HSE06 predicts that the potassium copper cobalt oxide KCuCo3O8 [No. 12] has a maximum magnitude of the atomic-sphere moment μ(Cu) of 1.07 μB, a maximum magnitude of the atomic-sphere moment μ(Co) of 1.03 μB and a maximum magnitude of the atomic-sphere moment μ(O) of 0.17 μB. HSE06 predicts that the rubidium titanium chloride Rb2TiCl4 [No. 139] has a maximum magnitude of the atomic-sphere moment μ(Ti) of 1.54 μB.